Simulation summary

We ran transition-state theory on rev-vdW-DF2//r2SCAN+rVV10 on the reaction Ru(tmm)(CO)3 → Ru(tmm)(CO)3* (between the inhibitors; Ru(tmm)(CO)3 = tricarbonyl(trimethylenemethane)ruthenium) at a full inhibitor layer of (dimethylamino)trimethylsilane (bound by SiMe3(NMe2) → SiC5H14N* + ½ H2; 2.0 per nm²) on clean Mo(110) surface (1.54 nm² cell, gas at 10 Pa) (remark: not checked against measurements; from a constrained structure, not a true saddle; the inhibitors move aside, over an unknown barrier; the top may be a constrained point on the way into the layer; with estimated vibrations) and found that its log10 of the backward rate constant (s⁻¹) at 250 °C is -32.8 and its log10 of the reactive sticking probability at 250 °C is -10.2.